compound, symmetry, theory, remark, calculated band gap [eV]
Tl4TeBr2, I-42d, HSE06 hybrid DFT, -, 1.5
hexagonal Nd₂OSeF₂, No. 176, r2SCAN meta-GGA, 4f levels left out, 3.2
SrMg2Sn2O7, I4/mmm, r2SCAN meta-GGA, -, 2.4
monoclinic Ba₂CuSb₂, No. 12, HSE06 hybrid DFT, -, 0.1
Ba2CaMoO6, Fm-3m, HSE06 hybrid DFT, -, 3.5
monoclinic C₁₄H₁₄ClNO₅, No. 4, r²SCAN+rVV10, -, 2.1
tetragonal Rb₂AgCuBr₄Cl₂, No. 139, r²SCAN+rVV10, -, 0.0
rhombohedral CsTl₂ScCl₆, No. 148, HSE06 hybrid DFT, -, 5.0